Simulation summary

Rh2BeGe (space group Fm-3m)
functional: r2SCAN
resistivity at 300 K: 14.2 μΩ cm

SbTeCl (space group P3m1)
functional: r2SCAN+rVV10 with independent particles and r2SCAN+rVV10's gap, where absorption reaches 1 per μm
photon energy at which absorption reaches 1 per μm: 1.64 eV